At the RPBE level, an added Cl atom in NiSi in Pnma (having taken the site of one Si, which it pushed off) (remark: not checked against measurements; a lower pair with a displaced host atom isn't counted) shows a ΔE_f relative to the most stable Cl site (Ni-rich limit set by E_f = 0 for a native defect) of 2.95 eV, a ΔE_f relative to the most stable Cl site (Si-rich limit set by E_f = 0 for a native defect) of 1.49 eV and a ΔE_f relative to the most stable Cl site (midpoint chemical potentials) of 2.01 eV.

According to r²SCAN, interstitial chlorine (Clᵢ) in orthorhombic YSi in Cmcm, No. 63 (remark: not checked against measurements) has a ΔE_f relative to the most stable Cl site (Si-rich limit set by E_f = 0 for a native defect) of 0.68 eV.